Ag7In2Sn (Cm) | DFT (PBEsol) (remark: doubtful) | mixing energy relative to Ag₇Sn₃ and Ag₇In₃ in the C2/m structure -0.906 meV per atom